Calculated properties

wurtzite AlN, B-B pair (B_Al–B_Al), charge +1, spin 1/2, about C1 symmetry, nucleus: N with 4 Al at 1.87 to 1.90 Å, 2.92 Å from the atom with the most spin by HSE06 → isotropic part of the nitrogen-14 hyperfine tensor 1.98 MHz, ¹⁴N anisotropic hyperfine constant b (A∥ = a + 2b) 1.57 MHz, ¹⁴N nuclear quadrupole coupling constant 0.08 MHz, net unpaired spin inside the atomic Voronoi polyhedron 0.025 electrons, spin-up minus spin-down s occupation in the atom's PAW sphere 0.001 electrons, net p-electron spin within the atom's projector augmented-wave sphere 0.019 electrons